melt-quenched amorphous InGaZnO₄ (quench rate 3 K/ps), O atom (neighbours Zn at 1.97 Å (which has 4 O), In at 2.23 Å (6 O), In at 2.26 Å (6 O), In at 2.27 Å (6 O)), no defects, quench #4, broadening = 1 eV, energy calibrated to expt. ZnO peak
functional: r2SCAN with half a core hole
remark: such values missed their lab check; a learned potential made the glass
oxygen K-edge photoabsorption onset (defined by σ reaching 0.25 Mb): 531.48 eV
E_centroid (O K-edge XAS, 528–548 eV): 538.28 eV
location of the 1st of 3 maxima in the O K-edge absorption cross-section: 533.1 eV
photon energy of O K-edge absorption peak 2 of 3: 537.0 eV
energy of the 3rd of 3 peaks in the O K-edge XAS spectrum: 539.2 eV

the reaction CH3C(CH)OH* → CH3C(C)OH* + H* on Rh(111)
functional: optB88-vdW//rev-vdW-DF2
remark: the same calculation in rev-vdW-DF2 missed its lab check
intrinsic activation energy of the surface step, from the adsorbed reactant: 0.19 eV